First-principles data

| Formula | Symmetry | System | Theory | Remark | Result |
|---|---|---|---|---|---|
| CHOH* fragmentation step giving CH* + OH* on a RhAl(110) slab with an Al/Rh mixed termination | - | - | optB88-vdW//rev-vdW-DF2 | the same calculation in rev-vdW-DF2 missed its lab check | activation energy from the adsorbed reactant 0.27 eV |
| Ca5Pt3 | I4/mcm | r2SCAN structure | PBEsol + Boltzmann transport with a constant mean free path | the same calculation in r2SCAN missed its lab check | ordinary Hall effect (OHE) coefficient in a weak a-axis magnetic field at 295 K (negative for electrons) 0.825 ×10⁻¹⁰ m³/C; ordinary weak-field Hall coefficient at 295 K with the field along the c axis (negative for electron-like carriers) 1.50 ×10⁻¹⁰ m³/C; ordinary Hall effect (OHE) coefficient averaged over orientations at 295 K (weak field, negative for electrons) 1.05 ×10⁻¹⁰ m³/C |
| AlMe2Cl adsorbed on α-cristobalite SiO2(101) with 4.9 Si-CH3 per nm² | - | coverage 0.61 per nm², intact | RPA@PBEsol//r2SCAN+rVV10 | not checked against measurements; counts from the monomer, though the vapour can be largely dimers | E_slab+ads − E_slab − E_ads,free -0.20 eV |
| amorphous InGaZnO4 | - | O atom (bonded to 2 In and 1 Ga; 3.98 Å from the defect) at interstitial H (charge +1; as a hydroxyl; nearest metals Ga at 2.3 Å, In at 2.7 Å, In at 2.8 Å, Ga at 2.8 Å and In at 3.0 Å) | HSE06 on r2SCAN geometries | such values missed their lab check; a learned potential made the glass; the sign means little, as η is near 1 | ¹⁷O quadrupole coupling C_Q (eQV_zz/h) 3.84 MHz |
| aqueous reaction SiH₃-OH + HF (Si-O bond cleavage) | - | 3 extra explicit H2O, [etchant] = 1 M, associative pathway | ωB97M-V/SMD//B3LYP-D4 | this method missed its lab check; in ωB97M-V/SMD it lies below a neighboring minimum, so is no barrier from that side | Gibbs activation energy ΔG‡ of TS1 measured from the separate reactants (2 H transfers with formation of the Si-F bond, 25 °C) 52.6 kJ/mol; Gibbs free energy of TS2 (2 H transfers) relative to the separated reactants at 25 °C 52.9 kJ/mol |
| gas-phase ion-pair formation e⁻ + RhCp(CO)(NCMe) → Rh(CO)(NCMe)⁺ + Cp⁻ + e⁻ | - | NCMe: acetonitrile | B2GP-PLYP-D3(BJ)//ωB97X-D3(BJ) | not checked against measurements; a ground state's spin is unsure | minimum energy thermochemically required for the reaction at 0 K 8.28 eV |
| ZrN | Fm-3m | slip by 1/2[1-10] on (110), under 3% compressive strain along the plane's normal, counting the work against that constant stress | LDA on r2SCAN geometries | not checked against measurements | unstable stacking fault energy γ_usf with relaxation only normal to the slip plane 2251 mJ/m² |
| monoclinic gallium sesquioxide | - | N–vacancy defect pair (N_{O}–V_{Ga}), charge -1, spin 1/2, on the Ga site with 4 O at a mean 1.84 Å and the O site with 3 Ga at a mean 1.87 Å, about C1 symmetry, nucleus: Ga with 6 O at 1.89 to 2.14 Å, 4.28 Å from the atom with the most spin | DFT-HSE06 | this charge is never the stable one; the isotropic part lacks core polarization | A_iso(⁶⁹Ga) 7.41 MHz; anisotropic part (A∥ − a_iso)/2 of the ⁶⁹Ga hyperfine interaction 1.04 MHz |
| tmm ligand loss from Ru(tmm)(CO)* to give Ru(CO)* and tmm* on Ru(0001) | - | tmm: trimethylenemethane | optB88-vdW//rev-vdW-DF2 | this method puts whole depositions too far uphill | reaction energy with each species adsorbed separately -0.03 eV |
| hydroxylated α-Al2O3(0001), with 15.3 bridging OH per nm² | - | intact adsorbed ZrF4, coverage 0.73 per nm² | r2SCAN on r2SCAN+rVV10 geometries | - | ΔE_vac relative to the adsorbate-free surface 1.80 eV |
| gaseous Ta(O)H(OiPr)2 | - | name: hydridodiisopropoxooxotantalum | binary-encounter-Bethe (BEB) theory on Hartree-Fock orbitals with an ωB97M-V threshold | not checked against measurements; Hartree-Fock's electronic state may differ from DFT's | total electron-impact ionization cross section at 100 eV 23.4 Å²; total electron-impact ionization cross section at 200 eV 19.2 Å²; total electron-impact ionization cross section at 500 eV 11.6 Å²; total electron-impact ionization cross section at 1000 eV 7.09 Å² |
| AlMe2Cl adsorbed on Si(100)-(2×1), with one F on each dimer atom | - | coverage 0.85 per nm², intact | r2SCAN+rVV10 | at best metastable, as a reacted form is lower in r2SCAN+rVV10 | total Bader charge summed over the adsorbate atoms, net of nuclear charge 0.11 e; ΔE_vac on adsorption -0.31 eV |
| the gas-phase dissociation SiF3(SMe) → SiF3 + SMe | - | - | PBE0-D3(BJ)//ωB97X-D3(BJ) | not checked against measurements | dissociation energy at 0 K 3.88 eV |
| gaseous AlMe(vinyl) | - | name: methyl(vinyl)aluminium | ωB97M-V without VV10//ωB97X-D3(BJ) | - | dipole moment μ 0.35 D |
| monoclinic ZrO₂(1̄11) hydroxylated to 4.5 bridged OH groups/nm² | - | surface Zr atom (bonded to 6 O; 1.3 Å below the adsorbate-free surface's top heavy atom) beside the adsorbed product of the step OH* + aniline → NHPh* + H2O, adsorbed at an areal density of 0.75/nm² | PBEsol ΔSCF on r2SCAN+rVV10 geometries | its lab check passed, but had no case like this; the product may have lower forms; less sure for a transition metal in a compound | ΔBE(Zr 3d5/2) vs. the substrate peak 0.36 eV |
| beta-trisilicon tetranitride | - | C-for-Si substitution, zero net charge | DFT-HSE06 | its small supercell probably lowers the symmetry | on-site IFC of C (softest axis) 27.0 eV/Å²; intermediate principal on-site spring constant k_mid of carbon 29.2 eV/Å²; largest eigenvalue of the on-site force-constant matrix of C 30.5 eV/Å² |